Task: estimate the rev-vdW-DF2 result for an isolated sheet of NbMoS<sub>3</sub>Se (uniaxial Δa/a<sub>0</sub> = -1.5%, with a the shortest lattice vector) (remark: doubtful).
Answer: work function 6.2 eV